In2GaSeS3 in P3m1, No. 156 (uniaxial strain ∥ [11-20]: +3%) was studied in r2SCAN+D3(BJ), where its lattice constant a equals 3.923 Å, its lattice constant c equals 12.69 Å, its theoretical density equals 4.553 g/cc, its average distance from each atom to its closest neighbor equals 2.459 Å, its shortest S–neighbor distance in the first coordination shell equals 2.308 Å and its first-shell S bond distance (max.) equals 2.727 Å.
CoNiGeSi in Pmn2_1, No. 31 was studied in DFT-PBEsol, where its lattice constant a equals 3.211 Å, its unit-cell edge length b equals 5.258 Å, its lattice constant c equals 5.795 Å, its theoretical density equals 7.411 g/cc and its average distance from each atom to its closest neighbor equals 2.282 Å.
Within PBE+D3(BJ), W2Mo2SeTe7 in Pm, No. 6 is found to have a lattice constant a of 6.274 Å, a unit-cell edge length b of 3.447 Å, a lattice constant c of 13.44 Å, a theoretical density of 8.798 g/cc, an average distance from each atom to its closest neighbor of 2.690 Å and a β (conventional cell) of 95.68 deg.
La2FeAlO6 in P4/mmm, No. 123 was studied in DFT-PBEsol, where its lattice constant a equals 3.778 Å, its lattice constant c equals 7.619 Å, its theoretical density equals 6.973 g/cc and its average distance from each atom to its closest neighbor equals 2.043 Å.